Calculations on an O atom (bonded to 1 In, 1 Ga and 1 Zn; to 2 In, 1 Ga and 1 Zn without the defect; 2.78 Å from the defect) at an O vacancy holding one H (charge -1; as H on metal; the missing O was bonded to 2 In and 1 Ga; nearest metals Ga at 1.7 Å, In at 1.9 Å, Ga at 3.3 Å, Zn at 3.6 Å and In at 3.7 Å) in reduced-density amorphous InGaZnO₄ (ρ = 4.75 g cm⁻³) with DFT (r2SCAN) (remark: such values missed their lab check; a learned potential made the glass; it may ionize in a larger cell; metals trap two of the electrons, and in HSE06 such forms are almost never as stable as charge +1) yield a quadrupole coupling C_Q of ¹⁷O of 4.34 MHz and a field-gradient asymmetry η of 0.81.